Computed values

Compound, Symmetry, System, Theory, Result
PdNi5, "P-6m2, No. 187", -, PBE, N(E) within ~0.2 eV of EF 2.092 states/eV per atom; spin polarization near the Fermi level -82.24 %; largest single-site spin moment (m_max) 0.723 μB
LiCuSi, P-62m, -, SevenNet-0 (machine-learned potential), compression modulus 82 GPa
AuCuSnBi, "P2/m, No. 10", under uniaxial strain of -0.8% in the [010] direction, PBE, a-axis length 5.361 Å; lattice constant b 4.411 Å; c lattice constant 7.739 Å; calculated density 10.68 g cm⁻³; average distance from each atom to its closest neighbor 2.759 Å; smallest first-neighbour distance of gold 2.680 Å
BeGeBi2, P3m1, -, PET-OMAD-S (machine-learned potential), elastic stiffness constant C44 17.33 GPa; isotropic Poisson ratio (VRH) 0.297; vL (polycrystal) 3.133 km s⁻¹; shear sound speed (polycrystalline) 1.683 km s⁻¹; Debye temperature derived from elastic moduli 185.0 K
CdRhGe3, "I4mm, No. 107", -, PBE, N(E) within ~0.2 eV of EF 0.347 states/eV per atom
CrFeGa2, "P4/mmm, No. 123", under uniaxial strain of +1.6% in the [110] direction, MACE-MPA-0 (machine-learned potential), atomic volume 13.6 A^3/atom
IrPt2NiAl4, "Pmm2, No. 25", fixed IrCo2NiAl4 cell, LDA, N(E) within ~0.2 eV of EF 0.336 states/eV per atom
MgZnO2, I-42d, -, rigid-ion Morse (force field), compression modulus 136 GPa